Calculated properties

PBE+D3(BJ) run on VAsCl (space group P3m1), under biaxial strain of +1% in the (0001) plane finished: strain along the (0001) plane normal = -0.689 %
rev-vdW-DF2 run on WHfS2Te2 (space group P-6m2), under biaxial strain of -2% in the (0001) plane finished: strain along the (0001) plane normal = 1.326 %
DFT (PBE) run on HfAuGa (space group P-6m2), +1.5% biaxial strain in the (0001) plane finished: strain along the (0001) plane normal = -1.339 %
DFT (PBE) run on GaAl2N3 (space group P3m1), under biaxial strain of -0.5% in the (0001) plane finished: strain along the (0001) plane normal = 0.257 %